Simulation summary

S grain-boundary diffusion in fcc Ag along the Σ5 (210)[001] symmetric tilt boundary was studied in DFT (r2SCAN) (remark: this method missed its lab check), where its energy of the substitutional S above the most stable state of S there equals 0.00 eV and its energy of the S interstitial or interstitialcy above the most stable state of S there equals 0.19 eV.